DFT results

W4ON5 (space group Cm) | HSE06 | magnetic moment 0.00 μB/atom
Zn2Na2O3 (space group P41212) | r2SCAN | magnetic moment 0.00 μB/atom
Ta2CoS6 (space group P21/m) | r2SCAN+rVV10 | magnetic moment 0.00 μB/atom
CdScCeH7 (space group C2/m) | r2SCAN (remark: the magnetic order is undecided) | magnetic moment 0.00 μB/atom
YB3O6 (space group P-1) | r2SCAN+rVV10 | magnetic moment 0.00 μB/atom
TaZrN3 (space group Ibca) | r2SCAN | magnetic moment 0.00 μB/atom
Co6Ta6Si (space group Cm) | r2SCAN (remark: the magnetic order is undecided) | magnetic moment 0.21 μB/atom
Bi3Mg5Ca (space group P-3m1) | r2SCAN | magnetic moment 0.00 μB/atom
InZn2AgS4 (space group P-3m1) | r2SCAN+rVV10 | magnetic moment 0.00 μB/atom
SnGaO3 (space group R-3) | r2SCAN | magnetic moment 0.00 μB/atom
Zn2SiO4 (space group Fddd) | r2SCAN | magnetic moment 0.00 μB/atom
Zn3CaS4 (space group P63/mmc) | r2SCAN | magnetic moment 0.00 μB/atom
Ti4ZnN3 (space group P63/mmc) | r2SCAN | magnetic moment 0.00 μB/atom
Sc3ZrN (space group P21/m) | r2SCAN (remark: the magnetic order is undecided) | magnetic moment 0.00 μB/atom
ZrSiSe4 (space group I41/acd) | r2SCAN+rVV10 | magnetic moment 0.00 μB/atom
Al2O5C (space group P63/mmc) | r2SCAN+rVV10 | magnetic moment 0.00 μB/atom